According to PBEsol, AlLaBaO<sub>4</sub> in I4mm has a hole mass (harmonic mean over directions) of 1.195 m_e, a shear modulus (Hill average) of 71.66 GPa, a Young's modulus (Hill average) of 185.0 GPa, an elastic constant C11 of 235.8 GPa and an elastic constant C12 of 101.8 GPa.
According to PBE, BiNb<sub>2</sub>TaO<sub>10</sub> in Amm2 (on the lattice of TaNb2VO10) (remark: doubtful) has a hole mass (harmonic mean over directions) of 1.884 m_e.
At the WC level, Li<sub>2</sub>O in Pn-3m shows a hole mass (harmonic mean over directions) of 2.045 m_e.
According to PBEsol, Zn<sub>4</sub>Cd<sub>3</sub>MgO<sub>8</sub> in P3m1 has a hole mass (harmonic mean over directions) of 0.270 m_e.
According to PBEsol, Ti<sub>2</sub>AlLiO<sub>6</sub> in Pmm2 (on the lattice of LiAlZr2O6) (remark: doubtful: the cells may differ in a second way, such as a distortion that only some of them made, so their differences needn't come from the stated change) has a hole mass (harmonic mean over directions) of 2.050 m_e.
At the PBE level, a sheet of W2Mo2S7Se (+2% biaxial strain in its plane) shows a hole mass (harmonic mean over directions) of 2.048 m_e, an energy relative to the unstrained cell of 11.12 meV/atom and a mean in-plane stress, positive in tension of 3.053 N/m.
According to PBE, ScGaN<sub>2</sub> in P3m1 (on the lattice of GaAlN2) (remark: doubtful) has a hole mass (harmonic mean over directions) of 3.993 m_e.
According to PBEsol+U, TiGeO<sub>4</sub> in F-43m (on the lattice of SiGeO4) (remark: doubtful) has a hole mass (harmonic mean over directions) of 2.138 m_e.
According to PBEsol, ZnBaCO<sub>3</sub>F<sub>2</sub> in P6<sub>3</sub>/m (+1.5% biaxial strain in the (10-10) plane) (remark: doubtful) has a hole mass (harmonic mean over directions) of 4.846 m_e.
At the LDA level, GaInRb<sub>2</sub>Se<sub>4</sub> in I-42m shows a hole mass (harmonic mean over directions) of 0.535 m_e.
According to PBE+U, HfTi3O8 in P2/m (-0.5% biaxial strain in the (100) plane) has a hole mass (harmonic mean over directions) of 2.037 m_e.
At the revPBE level, AlGaInP<sub>3</sub> in P3m1 shows a hole mass (harmonic mean over directions) of 0.271 m_e.